Calculated properties

According to r2SCAN+rVV10, Sr8Bi5I (I-4) has an elastic constant (C16) of 1.0 GPa.
According to DFT-r2SCAN, YCuSi2 (Cmcm) has an elastic constant (C44) of 79.2 GPa, an elastic constant (C55) of 59.1 GPa and an elastic constant (C66) of 86.5 GPa.
At the DFT-r2SCAN level, Ca2GaSi (P21/m) shows an elastic constant (C11) of 92.0 GPa, an elastic constant (C12) of 22.5 GPa, an elastic constant (C13) of 27.3 GPa, an elastic constant (C22) of 120 GPa, an elastic constant (C23) of 22.0 GPa and an elastic constant (C33) of 87.7 GPa.
According to r2SCAN+rVV10, SnTaS4 (C2/m) has an elastic constant (C44) of 45.9 GPa, an elastic constant (C55) of 30.7 GPa, an elastic constant (C66) of 18.3 GPa, an elastic constant (C15) of -13.4 GPa, an elastic constant (C25) of -2.6 GPa and an elastic constant (C35) of -34.2 GPa.